Simulation summary

When a Zn atom (bonded to 4 O; 3.92 Å from the defect) at an O vacancy with one H 3.2 Å away (charge -1; as H on metal; the missing O was bonded to 1 In, 1 Ga and 1 Zn; the metals nearest to the vacant site are In at 1.7 Å, In at 2.0 Å, In at 2.3 Å, Zn at 2.3 Å and Zn at 3.7 Å) in amorphous In-Ga-Zn-O (In:Ga:Zn = 5:1:6) is calculated with LAK on r2SCAN geometries (remark: such values missed their lab check; a learned potential made the glass; the structure isn't a minimum in HSE06; metals trap two of the electrons, and in HSE06 such forms are almost never as stable as charge +1), the ⁶⁷Zn C_Q is -18.7 MHz.
When a Zn atom (bonded to 4 O; 3.73 Å from the defect) at an O vacancy (charge +2; the missing O was bonded to 1 In and 3 Zn; nearest metals Zn at 2.1 Å, Zn at 2.1 Å, In at 2.5 Å, Zn at 2.8 Å and In at 3.3 Å) in amorphous In-Zn-O with In:Zn = 1:3 is calculated with HSE06 on r2SCAN geometries (remark: such values missed their lab check; a learned potential made the glass; the sign means little, as η is near 1), the ⁶⁷Zn C_Q is -25.2 MHz.